Calculated properties

Task: estimate the r2SCAN meta-GGA result for Pd3AsP3Se2 [Pbcn].
Answer: net magnetization 0.0 μ_B/atom

Task: estimate the r²SCAN+rVV10 result for cadmium sulfide (CdS) [P42/mnm].
Answer: net magnetization 0.0 μ_B/atom

Experimentally, NbCo3 (C15, Fd-3m) has a saturation moment per atom of 0.128 μB.
Q: What does r2SCAN meta-GGA give for NbCo3 [P63/mmc]?
A: The net magnetization is 0.0 μ_B/atom.

Q: What does r2SCAN meta-GGA give for Sc3Zr2PbB8Bi [P3m1]?
A: The net magnetization is 0.0 μ_B/atom.

Task: estimate the r2SCAN meta-GGA result for HoWO4Cl [P4/nmm] (remark: 4f moments left out).
Answer: net magnetization 0.0 μ_B/atom

Task: estimate the r²SCAN+rVV10 result for Cs2MgTe2 [P-4m2].
Answer: net magnetization 0.0 μ_B/atom

Q: What does r2SCAN meta-GGA give for CsAg2Te2 [P-1]?
A: The net magnetization is 0.0 μ_B/atom.

Q: What does HSE06 hybrid DFT give for KBiO3 [R-3c]?
A: The net magnetization is 0.0 μ_B/atom.

Q: What does r²SCAN+rVV10 give for Zr2TiC2 [P-3m1]?
A: The net magnetization is 0.0 μ_B/atom.

Task: estimate the r2SCAN meta-GGA result for Ti7N8 [R-3m].
Answer: net magnetization 0.0 μ_B/atom

Task: estimate the r2SCAN meta-GGA result for lambda-tantalum pentoxide.
Answer: net magnetization 0.0 μ_B/atom

Q: What does r2SCAN meta-GGA give for Sc3Hf4N8 [C2/m]?
A: The net magnetization is 0.0 μ_B/atom.